atomic I adsorbed on Ni/Si-terminated NiSi(111) was studied in detailed balance with unit sticking on r²SCAN+rVV10//rev-vdW-DF2 (remark: the same calculation in rev-vdW-DF2 missed its lab check on binding energies), where its log10 of the rate constant for desorption in s⁻¹ at 200 °C equals -16.6, its log10 of the rate constant for desorption in s⁻¹ at 300 °C equals -11.3 and its log10 of the rate constant for desorption in s⁻¹ at 400 °C equals -7.6.

Within detailed balance with unit sticking on optB88-vdW//rev-vdW-DF2, Al(C2H5)3 on the Al/Ni-terminated (110) surface of NiAl (remark: the same calculation in rev-vdW-DF2 missed its lab check on binding energies) is found to have a log10 of the rate constant for desorption in s⁻¹ at 200 °C of 5.8, a log10 of the rate constant for desorption in s⁻¹ at 300 °C of 8.0 and a log10 of the rate constant for desorption in s⁻¹ at 400 °C of 9.5.

the CH3CCH–TiSi2(131) adsorption system (Strukturbericht C54 substrate, Si/Ti termination, Miller indices in the a < b < c setting) was studied in detailed balance with unit sticking on optB88-vdW//rev-vdW-DF2 (remark: the same calculation in rev-vdW-DF2 missed its lab check on binding energies), where its log10 of the rate constant for desorption in s⁻¹ at 200 °C equals -10.7, its log10 of the rate constant for desorption in s⁻¹ at 300 °C equals -5.8 and its log10 of the rate constant for desorption in s⁻¹ at 400 °C equals -2.3.

Within detailed balance with unit sticking on rev-vdW-DF2, atomic Cl adsorbed on N-terminated ε-TaN(10-11) (remark: this method missed its lab check on binding energies) is found to have a log10 of the rate constant for desorption in s⁻¹ at 200 °C of -36.1, a log10 of the rate constant for desorption in s⁻¹ at 300 °C of -27.3 and a log10 of the rate constant for desorption in s⁻¹ at 400 °C of -21.1.

CpH adsorbed on Al-terminated Al3Ti(110) was studied in detailed balance with unit sticking on rev-vdW-DF2 (remark: this method missed its lab check on binding energies), where its log10 of the rate constant for desorption in s⁻¹ at 200 °C equals 8.9, its log10 of the rate constant for desorption in s⁻¹ at 300 °C equals 10.3 and its log10 of the rate constant for desorption in s⁻¹ at 400 °C equals 11.3.

SiI4 adsorbed on Si-terminated ZrSi2(021) (axes c < a < b) was studied in detailed balance with unit sticking on r²SCAN+rVV10//rev-vdW-DF2 (remark: the same calculation in rev-vdW-DF2 missed its lab check on binding energies; some starts fell apart, so it may be short-lived), where its log10 of the rate constant for desorption in s⁻¹ at 200 °C equals 1.7, its log10 of the rate constant for desorption in s⁻¹ at 300 °C equals 4.3 and its log10 of the rate constant for desorption in s⁻¹ at 400 °C equals 6.1.

CH4 adsorbed on the Si-terminated Mo3Si(110) surface was studied in detailed balance with unit sticking on optB88-vdW//rev-vdW-DF2 (remark: the same calculation in rev-vdW-DF2 missed its lab check on binding energies), where its log10 of the rate constant for desorption in s⁻¹ at 200 °C equals 10.8, its log10 of the rate constant for desorption in s⁻¹ at 300 °C equals 10.9 and its log10 of the rate constant for desorption in s⁻¹ at 400 °C equals 11.0.

H2 adsorbed on RhSi(011) (MnP type, b < a < c setting) with Si termination was studied in detailed balance with unit sticking on rev-vdW-DF2 (remark: this method missed its lab check on binding energies), where its log10 of the rate constant for desorption in s⁻¹ at 200 °C equals 11.7, its log10 of the rate constant for desorption in s⁻¹ at 300 °C equals 11.7 and its log10 of the rate constant for desorption in s⁻¹ at 400 °C equals 11.6.

Within detailed balance with unit sticking on r²SCAN+rVV10//rev-vdW-DF2, MoO2I surface species on an MoSi2(112) slab (tetragonal, Si-terminated) (remark: the same calculation in rev-vdW-DF2 missed its lab check on binding energies; the surface itself rearranges) is found to have a log10 of the rate constant for desorption in s⁻¹ at 200 °C of -37.9, a log10 of the rate constant for desorption in s⁻¹ at 300 °C of -28.0 and a log10 of the rate constant for desorption in s⁻¹ at 400 °C of -21.0.

Co(0001) with adsorbed BH3 was studied in detailed balance with unit sticking on r²SCAN+rVV10//rev-vdW-DF2 (remark: the same calculation in rev-vdW-DF2 missed its lab check on binding energies), where its log10 of the rate constant for desorption in s⁻¹ at 200 °C equals -9.1, its log10 of the rate constant for desorption in s⁻¹ at 300 °C equals -4.6 and its log10 of the rate constant for desorption in s⁻¹ at 400 °C equals -1.5.

Within detailed balance with unit sticking on optB88-vdW//rev-vdW-DF2, Rh(111) with adsorbed CH2CHCHCH2 (remark: the same calculation in rev-vdW-DF2 missed its lab check on binding energies) is found to have a log10 of the rate constant for desorption in s⁻¹ at 200 °C of -5.2, a log10 of the rate constant for desorption in s⁻¹ at 300 °C of -1.1 and a log10 of the rate constant for desorption in s⁻¹ at 400 °C of 1.6.

chd adsorbed on Ir(111) (chd: 1,3-cyclohexadiene) was studied in detailed balance with unit sticking on RPBE//rev-vdW-DF2 (remark: the same calculation in rev-vdW-DF2 missed its lab check on binding energies), where its log10 of the rate constant for desorption in s⁻¹ at 200 °C equals 10.5, its log10 of the rate constant for desorption in s⁻¹ at 300 °C equals 11.9 and its log10 of the rate constant for desorption in s⁻¹ at 400 °C equals 12.9.

Within detailed balance with unit sticking on rev-vdW-DF2, HN(CH3)2 adsorbed on Mo/N-terminated β-Mo2N(001) (remark: this method missed its lab check on binding energies) is found to have a log10 of the rate constant for desorption in s⁻¹ at 200 °C of 2.1, a log10 of the rate constant for desorption in s⁻¹ at 300 °C of 4.7 and a log10 of the rate constant for desorption in s⁻¹ at 400 °C of 6.4.

CH3CH2CH3 on the Al/Ir-terminated (110) surface of IrAl was studied in detailed balance with unit sticking on rev-vdW-DF2 (remark: this method missed its lab check on binding energies), where its log10 of the rate constant for desorption in s⁻¹ at 200 °C equals 11.7, its log10 of the rate constant for desorption in s⁻¹ at 300 °C equals 12.3 and its log10 of the rate constant for desorption in s⁻¹ at 400 °C equals 12.6.

Within detailed balance with unit sticking on r²SCAN+rVV10//rev-vdW-DF2, SiCl3CH3/RuSi(110) (CsCl-type, Ru/Si-terminated) (remark: the same calculation in rev-vdW-DF2 missed its lab check on binding energies) is found to have a log10 of the rate constant for desorption in s⁻¹ at 200 °C of 10.2, a log10 of the rate constant for desorption in s⁻¹ at 300 °C of 11.2 and a log10 of the rate constant for desorption in s⁻¹ at 400 °C of 11.8.

Within detailed balance with unit sticking on r²SCAN+rVV10//rev-vdW-DF2, Ru(0001) with adsorbed CH3NHCHCH2 (remark: the same calculation in rev-vdW-DF2 missed its lab check on binding energies) is found to have a log10 of the rate constant for desorption in s⁻¹ at 200 °C of -6.9, a log10 of the rate constant for desorption in s⁻¹ at 300 °C of -2.5 and a log10 of the rate constant for desorption in s⁻¹ at 400 °C of 0.6.

Within detailed balance with unit sticking on rev-vdW-DF2, W(CH3)6 surface species on an WSi2(112) slab (tetragonal, Si-terminated) (remark: this method missed its lab check on binding energies) is found to have a log10 of the rate constant for desorption in s⁻¹ at 200 °C of 10.8, a log10 of the rate constant for desorption in s⁻¹ at 300 °C of 11.8 and a log10 of the rate constant for desorption in s⁻¹ at 400 °C of 12.4.

NH3 adsorbed on Si-terminated TiSi(210) (axes b < c < a) was studied in detailed balance with unit sticking on optB88-vdW//rev-vdW-DF2 (remark: the same calculation in rev-vdW-DF2 missed its lab check on binding energies), where its log10 of the rate constant for desorption in s⁻¹ at 200 °C equals 3.4, its log10 of the rate constant for desorption in s⁻¹ at 300 °C equals 5.4 and its log10 of the rate constant for desorption in s⁻¹ at 400 °C equals 6.8.

HCHO adsorbed on Si-terminated IrSi(011) (axes b < a < c) was studied in detailed balance with unit sticking on RPBE//rev-vdW-DF2 (remark: the same calculation in rev-vdW-DF2 missed its lab check on binding energies), where its log10 of the rate constant for desorption in s⁻¹ at 200 °C equals 5.8, its log10 of the rate constant for desorption in s⁻¹ at 300 °C equals 7.8 and its log10 of the rate constant for desorption in s⁻¹ at 400 °C equals 9.2.

Within detailed balance with unit sticking on rev-vdW-DF2, W(110) with adsorbed CH3CH2CH3 (remark: this method missed its lab check on binding energies) is found to have a log10 of the rate constant for desorption in s⁻¹ at 200 °C of 11.5, a log10 of the rate constant for desorption in s⁻¹ at 300 °C of 12.1 and a log10 of the rate constant for desorption in s⁻¹ at 400 °C of 12.4.

Cl atom adsorbed on the Si-terminated NiSi2(111) surface was studied in detailed balance with unit sticking on r²SCAN+rVV10//rev-vdW-DF2 (remark: the same calculation in rev-vdW-DF2 missed its lab check on binding energies), where its log10 of the rate constant for desorption in s⁻¹ at 200 °C equals -24.6, its log10 of the rate constant for desorption in s⁻¹ at 300 °C equals -17.9 and its log10 of the rate constant for desorption in s⁻¹ at 400 °C equals -13.1.

the cyclo-CH2CH2CH2CHCH adsorption structure on Mo(110) was studied in detailed balance with unit sticking on r²SCAN+rVV10//rev-vdW-DF2 (remark: the same calculation in rev-vdW-DF2 missed its lab check on binding energies), where its log10 of the rate constant for desorption in s⁻¹ at 200 °C equals -4.5, its log10 of the rate constant for desorption in s⁻¹ at 300 °C equals -0.6 and its log10 of the rate constant for desorption in s⁻¹ at 400 °C equals 2.1.

Within detailed balance with unit sticking on optB88-vdW//rev-vdW-DF2, CH3CH2CH3 on the γ-TiAl(110) surface terminated by Al (remark: the same calculation in rev-vdW-DF2 missed its lab check on binding energies) is found to have a log10 of the rate constant for desorption in s⁻¹ at 200 °C of 12.0, a log10 of the rate constant for desorption in s⁻¹ at 300 °C of 12.4 and a log10 of the rate constant for desorption in s⁻¹ at 400 °C of 12.7.

Al(N(CH3)2)3 adsorbed on Al/Rh-terminated RhAl(110) was studied in detailed balance with unit sticking on rev-vdW-DF2 (remark: this method missed its lab check on binding energies), where its log10 of the rate constant for desorption in s⁻¹ at 200 °C equals -9.1, its log10 of the rate constant for desorption in s⁻¹ at 300 °C equals -4.2 and its log10 of the rate constant for desorption in s⁻¹ at 400 °C equals -0.8.